Computed values

Calculations on zirconium carbide (#225) (in shear on (110) along [1-10], other stresses relaxed) with DFT (r2SCAN) (remark: past the first instability in r2SCAN) yield a minimum eigenvalue of the acoustic tensor at 14% shear strain of 103.3 GPa and a minimum eigenvalue of the acoustic tensor at 24.5% shear strain of 25.7 GPa.
With HSE06 ΔSCF on r2SCAN geometries, we obtain for beryllium at an interstitial site paired with nitrogen-site phosphorus in wurtzite gallium nitride (#186) (charge +2, atom: Ga with 3 N at 1.89 to 2.03 Å, 1 P at 2.20 Å and 1 Be at 2.59 Å, 2.2 Å from the defect) (remark: such values missed their lab check, which had only other elements) a Ga 2p core-electron binding energy shift (ΔCEBE) relative to the pristine lattice of 0.87 eV.
Calculations on MoO2(acac)2 adsorbed on Mo(110) precovered with 14.3 Al per nm² (1.75 nm² cell, acac: acetylacetonate) with optB88-vdW//rev-vdW-DF2 (remark: the same calculation in rev-vdW-DF2 missed its lab check on clean surfaces) yield an E_ads (negative if bound) of -5.40 eV.
With r2SCAN+rVV10, we obtain for the reaction Hf* + 4 F* + 2 Htfac(g) → Hf vacancy + HfF2(tfac)2(g) + 2 HF(g) (tfac = trifluoroacetylacetonate) at a top Hf atom (originally bonded to 6 F; already out on the surface, 6.3 Å from its lattice site) on fluorinated (-111) facet of m-HfO2 carrying 18.3 F per square nanometre (in a rebuilt form of the surface, 1.31 nm² cell) (remark: this method missed its lab check on which materials etch; the surface has many rebuilt forms, and lower ones may exist; the surface is metastable, as it has a lower form) an energy change of the overall reaction per etched atom of 2.05 eV.
With transition-state theory on HSE06-D3(BJ)//r2SCAN+rVV10 with a CCSD(T) cluster correction, we obtain for the reaction N-Zr(NH2)(NMe2)2* + NH3 → N-Zr(NH2)2(NMe2)* + HNMe2 (co-reactant's ligand exchange; following N-H* + Zr(NMe2)4 → N-Zr(NMe2)3* + HNMe2 and then N-Zr(NMe2)3* + NH3 → N-Zr(NH2)(NMe2)2* + HNMe2; the grafted Zr is bonded to one NH and one NH2 of the surface) on NH2/NH-terminated β-Si3N4(0001) (6.0 and 6.0 nm⁻², respectively) (1.50 nm² cell) (remark: r2SCAN+rVV10 missed its lab check on barriers; the products lie above the transition state) a common logarithm of the reaction rate in s⁻¹ per open site under 1 Torr of reactant gas at 100 °C of -2.8, a common logarithm of the reaction rate in s⁻¹ per open site under 1 Torr of reactant gas at 200 °C of -1.7, a common logarithm of the reaction rate in s⁻¹ per open site under 1 Torr of reactant gas at 300 °C of -1.0, a common logarithm of the reaction rate in s⁻¹ per open site under 1 Torr of reactant gas at 400 °C of -0.4, a base-10 logarithm of the forward reaction rate constant (s⁻¹) from the adsorbed complex at 100 °C of 1.8 and a base-10 logarithm of the forward reaction rate constant (s⁻¹) from the adsorbed complex at 200 °C of 4.2.
With rev-vdW-DF2, we obtain for the reaction AlH2I* → AlHI* + H* on Al-terminated D023-ZrAl3(110) (remark: this method missed its lab check) a transition-state energy relative to the adsorbed reactant of 0.37 eV and an ETS relative to the gas-phase reactant of -1.95 eV.
Calculations on the etch step HF(g) → F (on 1 Zr) + H (on 1 O), with the surface's Zr-F and Zr-F formed, and O-Zr and Zr-F parted (HF splitting its H-F bond, starting over Zr and O) on fluorinated monoclinic ZrO2(-111), with 18.0 F per nm² (1.33 nm² cell) with HSE06-D3(BJ)//r2SCAN+rVV10 (remark: not checked against measurements; a higher saddle may lie on the way; the saddle covers only a later part of the step; the saddle covers only part of the step; the surface is metastable, as it has a lower form) yield a back-reaction barrier of 0.26 eV.
Calculations on a 6-atom Cu cluster on bare IrO2(110) (lowest form found, unreacted with the surface) with RPBE (remark: the same calculation in r2SCAN+rVV10 missed its lab check; the thin slab distorts) yield an energy per metal atom referenced to the bulk phase of the metal of 0.33 eV, an average binding energy per atom of the supported cluster, free-atom reference (positive = bound) of 2.71 eV, a splitting energy into 4-atom + 2-atom adsorbed clusters of -0.13 eV and a splitting energy into 3-atom + 3-atom adsorbed clusters of 0.50 eV.
With PBEsol on r2SCAN geometries, we obtain for Bi interstitial in a-TaB2 (relaxed from the largest voids, mean over sites) (remark: not checked against measurements; a learned potential made the glass) a solution energy relative to bulk Bi of 4.58 eV.
Calculations on Al/P co-substituted Pca2₁ Hf0.5Zr0.5O2 (Al on 3.12% of cation sites, P on 3.12% of cation sites) (stress-free, one quasi-random Hf15Zr15AlPO64 cell, single domain, axis 1 the long one and 3 along the polarization as counted from fluorite) with hybrid DFT (HSE06) (remark: not checked against measurements) yield a stiffness coefficient C44 of 75 GPa, a stiffness coefficient C55 of 47 GPa and a stiffness coefficient C66 of 92 GPa.
Calculations on one adsorbed Y atom on the bare (100) surface of TiN with r2SCAN+rVV10 (remark: this method missed its lab check on barriers; the program warned about an electronic state) yield a hopping diffusion barrier E_hop along the lowest-barrier direction of 0.226 eV.
Calculations on Ru(chd)(CO)3* -> Ru(CO)3* + chd* on ruthenium(10-15) (chd: 1,3-cyclohexadiene) with harmonic transition-state theory on rev-vdW-DF2 (remark: this method missed its lab check on barriers; the barrier may be far too high, as the path may not begin at the reactant's lowest pose; it probably has a faster way to split; DFT didn't follow the whole path) yield a log10 kf(200 °C) in s⁻¹ of 0.9, a log10 kf(300 °C) in s⁻¹ of 2.8 and a log10 kf(400 °C) in s⁻¹ of 4.2.
Calculations on an O atom (bonded to 3 In; to 3 In and 1 Zn without the defect; 3.71 Å from the defect) at an O vacancy holding one H (charge +1; as H on metal; the missing O was bonded to 1 In and 2 Zn; nearest metals Zn at 1.8 Å, Zn at 1.9 Å, In at 2.0 Å, In at 3.2 Å and In at 3.7 Å) in amorphous indium-zinc oxide (5:1 In:Zn) with DFT (r2SCAN) (remark: not checked against measurements; a learned potential made the glass; without the cell's charged background, about 0.2 eV higher per unit of positive charge; with the core hole its sign may differ) yield an initial-state ΔBE(O 1s) vs. the O mean in the defect-free film of 0.05 eV and an initial-state O 1s core-level binding energy shift relative to the same atom in the defect-free structure of -0.32 eV.
With DD-PBE0 on HSE06 geometries, we obtain for aluminum-site magnesium paired with aluminum-site hafnium in alpha-aluminum oxide (charge -1, spin 1/2, about C3 symmetry, nucleus: O with 4 Al at 1.86 to 1.98 Å, 3.37 Å from the atom with the most spin, mean of 3 alike) a ¹⁷O Fermi contact term of -16.1 MHz, an axial component of the ¹⁷O hyperfine tensor, (A∥ − A_iso)/2 of -1.51 MHz, an eQV_zz/h at the ¹⁷O nucleus of 2.30 MHz and a spin-up minus spin-down electron count in the atom's Voronoi cell of 0.026 electrons.
Calculations on a lone Br atom on free-standing graphene with a 90°-rotated C-C bond (Stone-Wales defect) with transition-state theory on r2SCAN+rVV10 (remark: not checked against measurements; bonds of the sheet break open; the atom probably desorbs more easily than it passes; rough, by a factor of ten or more; no tunnelling) yield a log10 k (k in s⁻¹) for crossing the sheet's penetration barrier at 25 °C, starting from the landing site of -114.9, a decadic log of the Arrhenius prefactor (s⁻¹) for penetration from where it lands at 25 °C of 11.0, a log10 k (k in s⁻¹) for crossing the sheet's penetration barrier at 400 °C, starting from the landing site of -44.7 and a decadic log of the Arrhenius prefactor (s⁻¹) for penetration from where it lands at 400 °C of 11.1.
With r2SCAN+rVV10, we obtain for the added Ga atom (originally bonded to 6 F) carrying 1 C2H5 (the surface has 1 F fewer) on GaF3(01-12) with one added GaF3 unit (2.01 nm² cell) an atoms-in-molecules (AIM) Bader charge of Ga of 1.79 e, a total net charge on the ligands (Bader) of -0.20 e, an outward movement of the Ga atom of 0.07 angstrom, a shortest Ga–surface bond length of 1.96 angstrom and a no. of Ga-surface bonds left of 5.